Computed values

| Crystal | System | Theory | Remark | C 1s core ionization energy (relative to the vacuum level of the surface with no adsorbate, calibrated using one experimental peak) [eV] |
|---|---|---|---|---|
| bare α-quartz SiO2(0001), closed by siloxane bridges | C atom (in C3H8N; bonded to 3 H and N) of the adsorbed product of the step Hf(NEtMe)4 → Hf(NEtMe)3* + NEtMe*, coverage 0.70 per nm² | r2SCAN ΔSCF on r2SCAN+rVV10 geometries | its lab check passed, but had no case like this; the product may have lower forms | 291.61 |
| hydroxylated monoclinic HfO2 (-111) facet with 2.3 terminal OH and 2.3 μ-OH groups per nm² | C atom (in C2H6In; bonded to 3 H and In; one of 2 alike) of the adsorbed product of the step O-H* + InMe3 → O-InMe2* + CH4, coverage 0.76 per nm² | PBEsol ΔSCF on r2SCAN+rVV10 geometries | its lab check passed, but had no case like this; the product may have lower forms | 288.94 |